- (0001) face of wurtzite-structure ZnO after hydroxylation, carrying 5.6 OH bridges per nm², B atom (bonded to 3 F, and to O of the surface) of intact adsorbed BF3, surface coverage 0.92 nm⁻²: r²SCAN ΔSCF on r²SCAN+rVV10 geometries (remark: its lab check passed, but had no case like this; the slab has an unscreened polarization field; the slab's own field lowers the top's lines by roughly 0.2 eV against the substrate's; a bond of the surface opens) E_B(B 1s) (adsorbate-free surface E_vac = 0, calibrated to one experimental line) 197.23 eV
- Si0.5Ge0.5(100)-(2×1):H with one H per dimer atom, B atom (in BCl2; bonded to 2 Cl, and to Si of the surface) of the adsorbed product of the step Si-H* + BCl3 → Si-BCl2* + HCl, surface coverage 0.82 nm⁻²: PBEsol ΔSCF on r²SCAN+rVV10 geometries (remark: its lab check passed, but had no case like this; one random arrangement of the alloy; the product may have lower forms; less sure, as electrons probably drifted into a level that the hole pulls down) E_B(B 1s) (adsorbate-free surface E_vac = 0, calibrated to one experimental line) 195.77 eV
- hydroxylated m-HfO2(-111) with terminal and bridging OH coverages of 2.3 and 2.3 nm⁻², B atom (bonded to 3 H, and to O of the surface) of intact adsorbed BH3, surface coverage 0.76 nm⁻²: r²SCAN ΔSCF on r²SCAN+rVV10 geometries (remark: its lab check passed, but had no case like this) E_B(B 1s) (adsorbate-free surface E_vac = 0, calibrated to one experimental line) 194.63 eV
- 4H-SiC slab with SiO2-covered polar surfaces, added B atom (bonded to 3 C at 1.64 to 1.66 Å; 1.2 Å into the 4H-SiC from the interface at the Si face (0001) of 4H-SiC) at a Si dangling bond (backed by three C) with B in place of the Si (charge 0; 1.2 Å into the 4H-SiC from the interface at the Si face (0001) of 4H-SiC) in a stack: PBEsol ΔSCF on HSE06 geometries (remark: atoms' shifts narrowly missed their lab check; one small model of the interface) B 1s CEBE (zero at E_V of 4H-SiC, scale calibrated to one measured line) 189.68 eV
- clean Mo(110) surface, B atom (in B2H5; bonded to 4 H and B) of the adsorbed product of the step B2H6 → H* + B2H5* (B2H6 dissociates at its B-H bond), surface coverage 0.89 nm⁻²: PBEsol ΔSCF on r²SCAN+rVV10 geometries (remark: its lab check passed, but had no case like this; the product may have lower forms) B 1s binding energy (referenced to the Fermi level, calibrated to one measured line) 188.72 eV
- clean β-Si3N4(0001) slab, B atom (in B2H5; bonded to 3 H and B, and to N of the surface; B-B 1.85 Å, B-surface N 1.54 Å) of reacted B2H6 (split into B2H5 (on N and Si) and H (on Si)), surface coverage 0.67 nm⁻²: PBEsol ΔSCF on r²SCAN+rVV10 geometries (remark: its lab check passed, but had no case like this; the surface is metastable, as it has a lower form; other products may be lower) E_B(B 1s) (adsorbate-free surface E_vac = 0, calibrated to one experimental line) 196.71 eV